First-principles data

potassium strontium tantalum oxide (KSr2Ta3O10) in P4/mmm; DFT-r2SCAN; Sr NQCC (absolute value): 15.1 MHz; max. NQR freq. (Sr): 2.52 MHz
Rh3IrZn4 intermetallic in P4/mmm; DFT-r2SCAN; ρλ along the worst axis: 10.1 ×10⁻¹⁶ Ω m²
SrPtZn2 intermetallic in Pnma; DFT-r2SCAN; bulk modulus K: 79 GPa
YMg5Ni intermetallic in Cmcm; DFT-r2SCAN; σ_abs/V for a small spherical nanoparticle in water at λ = 400–700 nm: 15 μm²/μm³; σ_abs/V for a small spherical nanoparticle in water at λ = 700–1350 nm: 3.5 μm²/μm³
Zr2TiC2 in C2/m; DFT-r2SCAN; formation energy from the elements: -0.83 eV per atom
thenardite (Na2SO4) in Fddd; DFT-r2SCAN; pressure coefficient of the band gap dE_g/dP: 104 meV/GPa; calculated ∂E_g/∂(ln V): -4.89 eV; calculated volume deformation potential of the minimum direct band gap: -5.13 eV; bulk modulus −V(∂P/∂V): 47.3 GPa [experimental value: bulk modulus 43.4 GPa (thenardite, single crystal, 298 K, adiabatic)]
Sr2LaRh4Sb3 in P-4m2; DFT-r2SCAN; plasma frequency: 2.57 eV; v_F,rms: 3.66 ×10⁵ m/s; ρ_0λ product: 29.0 ×10⁻¹⁶ Ω m²; lowest Drude plasma frequency: 1.79 eV; maximum Drude plasma frequency: 2.88 eV; ρλ along the most favorable axis: 23.3 ×10⁻¹⁶ Ω m²
strontium platinum antimonide (SrPtSb2) in P21/m; r²SCAN+rVV10; Pt 5d electron count per atom (filled states): 9.1; barycentre of the filled part of the Pt 5d band referenced to the Fermi energy: -3.87 eV; Sb 5s electron count per atom (filled states): 1.7; barycentre of the filled part of the Sb 5s band referenced to the Fermi energy: -9.76 eV; Sb 5p electron count per atom (filled states): 3.7; barycentre of the filled part of the Sb 5p band referenced to the Fermi energy: -3.49 eV